Calculated properties

r2SCAN+rVV10 gives KIn5Br6 (C2/m) a mean Bader basin volume V_Bader of K of 21.4 Å³, a mean Bader basin volume V_Bader of In of 31.7 Å³ and a mean Bader basin volume V_Bader of Br of 40.4 Å³.
DFT-r2SCAN predicts that SrPtGa₆ (P4/mmm) has a Re(ε) at 633 nm of -5.1 and an optical dielectric constant (imaginary part, 633 nm) of 19.
DFT-r2SCAN gives Ag4Ga3 (R-3) a bare conduction-electron plasma energy E_p of 5.22 eV, a lowest principal unscreened plasma frequency of 5.01 eV, a lowest plasmon frequency of 10.43 eV, a quasi-static Q_LSPR (−ε_1/ε_2) at 633 nm of 1.0, an α_s (opaque sample) of 22 % and a VLT (10 nm film) of 18 %.
r2SCAN+rVV10 predicts that Cs2RbYBr6 (P21/c) has an effective electron mass at 2° to the ab-plane normal of 2.5 m0, an effective electron mass in the b direction of 3.5 m0 and an electron effective mass at 2° from the a axis of 5.6 m0.